First-principles data

- silicon carbide (space group P-6m2): HSE06 hybrid DFT formation energy from the elements -0.14 eV atom⁻¹ [experiment: SiC (β, cubic, F-43m): formation enthalpy = -65.3 kJ/mol (298 K)]
- Cs$_2$Ni$_3$C$_{14}$Te$_4$ (space group P6/m): r2SCAN meta-GGA formation energy from the elements -0.22 eV atom⁻¹